Calculated properties

| Formula | Case | Functional | Remark | Result |
|---|---|---|---|---|
| AlN(10-10), with one NH2 on each top Al and one H on each top N | Al atom (bonded to 2 C and Cl, and to N of the surface) of intact adsorbed AlMe2Cl, coverage 1.08 per nm² | HSE06 ΔSCF on r²SCAN+rVV10 geometries | its lab check passed, but had no case like this | Al 2p3/2 relative binding energy (substrate line set to zero) -0.07 eV |
| hydroxylated α-Al2O3(0001) termination with 15.3 μ-OH/nm² | Al atom (bonded to 3 Cl, and to 3 O of the surface) of intact adsorbed Al2Cl6, coverage 0.73 per nm² | r²SCAN ΔSCF on r²SCAN+rVV10 geometries | its lab check passed, but had no case like this; partly dissociated, with a bond stretched by over 18% | Al 2p3/2 relative binding energy (substrate line set to zero) 1.57 eV; initial-state contribution to the substrate-referenced aluminum 2p3/2 binding-energy shift 1.58 eV; final-state component of the Al 2p3/2 CLS (referenced to the substrate line) -0.01 eV |